Simulation summary

AuRh2La2 [Cmmm, No. 65] was studied in isotropic Eliashberg theory in r2SCAN, where its Tc (iso. Eliashberg, r2SCAN) equals 1.6 K.
Sr2PH [Fm-3m, No. 225] was studied in r2SCAN+rVV10, where its volume per atom equals 22.9 Å3/atom.
Within PBE, Pt4CaSi4 [I422, No. 97] is found to have a volume per atom of 18.4 Å3/atom.
Within r²SCAN, Li4O3H3Cl [P21/m, No. 11] is found to have a ΔHf of -1.73 eV/atom.